Computed values

r2SCAN run on monoclinic intermetallic AcPt2Pb2(1 1 1) [P2_1/m] finished: γ_surf = 0.73 J/m^2
r2SCAN run on Ni3B12S8 [R-3m], (11-23) surface, no spin (remark: may be polar) finished: γ_surf = 0.96 J/m^2
r2SCAN run on rhombohedral intermetallic BaNi12Be6(21-31) [R-3m], no spin finished: γ_surf = 1.97 J/m^2
r2SCAN+rVV10 run on LiCe2Os [Fm-3m], (100) surface finished: γ_surf = 0.89 J/m^2
r2SCAN+rVV10 run on cubic LaH3(1 1 1) finished: γ_surf = 0.80 J/m^2
r2SCAN+rVV10 run on CaThPt3 [Cmmm], (100) surface finished: γ_surf = 0.97 J/m^2
PBE run on tetragonal HgInAsSe(0 0 1) [P-4m2], another cut finished: γ_surf = 0.83 J/m^2
PBE run on cubic intermetallic BaIr2(1 1 1) [Fd-3m], another cut finished: γ_surf = 0.78 J/m^2